Simulation summary

ωB97M-V//ωB97X-D3(BJ) gives the gas-phase dissociation MoCl5(NH2)⁻ → MoCl4(NH2) + Cl⁻ (remark: not checked against measurements; far from the other functionals) an E_diss at 0 K of 1.94 eV.

r²SCAN predicts that the W-vacancy pair (W(Hf)–V(Zr)) in HfZrO₄ (HZO) (Pc) (chemically ordered alloy, most stable configuration at every charge state) (remark: the supercell may bias an open shell's anisotropy; not checked against measurements) has an algebraically smallest eigenvalue of Pij, the elastic dipole tensor, in the -3 charge state with EF at the valence-band edge (positive if the crystal expands) of 0.2 eV, an intermediate principal value of the force dipole tensor (elastic dipole, positive for dilation of the crystal) in the -3 charge state, EF at the valence band top of 9.7 eV and a P1 in the -3 charge state for EF = Ev (elastic dipole principal values ordered P1 ≥ P2 ≥ P3, positive for dilatation of the crystal) of 12.3 eV.

r²SCAN predicts that a N3≡Si• dangling bond near the Si₃N₄/Al₀.₂₅Ga₀.₇₅N polar-face interfaces (1.0 Å into the amorphous Si3N4 from interface 2, the N face, (000-1), of Al0.25Ga0.75N against Si3N4, total charge 0, reaction: Si• + HF → Si-F + H) (remark: one path at one site in one model; the released atom ends up bonded, not free; the start was held apart, and is no minimum; a doubtful saddle; no saddle lies above both ends; only H's modes are counted; not checked against measurements) has a zero-point energy correction to the forward activation energy, with hydrogen of 0.000 eV, a zero-point energy correction to the forward activation energy, with deuterium of 0.000 eV, a ΔZPE of the reverse barrier with hydrogen of -0.063 eV, a ZPE(transition state) − ZPE(final state) for deuterium of -0.045 eV, a change in reaction energy due to zero-point energy, for hydrogen of 0.063 eV and a zero-point energy contribution to ΔE of reaction, with deuterium of 0.045 eV.

ωB97X-D3(BJ) gives gaseous B(SH)2 (name: bis(sulfanyl)boron) a charge on the B atom from Hirshfeld population analysis (HPA) of -0.01 e, a net Hirshfeld charge of each SH group of 0.00 e, a Hirshfeld ρs(B) of 0.71 and a Hirshfeld spin population on each sulfanyl ligand of 0.14.